First-principles data

Q: What does HSE06 give for ScGa5N6 [P3m1]?
A: The calculated bandgap energy is 3.30 eV.